{"compound": "interface-adjacent O vacancy for o-Hf₀.₅Zr₀.₅O₂(100) on a-Al₂O₃", "system": "within a-Al₂O₃, 1.3 Å beyond interface 1, first shell of 3 Al", "method": "hybrid DFT (HSE06)", "remark": "one site in one model; a metastable level; includes a wider rearrangement of the stack; not converged with the cell's size; a lower structure may be missing; this method missed its lab check; includes rebonding", "unrelaxed +1 → +2 transition level above the valence band of orthorhombic Hf₀.₅Zr₀.₅O₂ [eV]": 1.64, "relaxation energy after the vertical transition from charge +1 to +2 [eV]": 2.77, "configuration-coordinate difference ΔQ between the +2 and +1 charge states [amu^½ Å]": 17.4}